Calculated properties

Task: estimate the LAK result for WSnHfSe<sub>6</sub> (P3m1) (same cell size and shape as VSnHfSe<sub>6</sub>).
Answer: D(E) averaged from about 0.2 eV below to about 0.2 eV above E<sub>F</sub> 0.202 states/eV per atom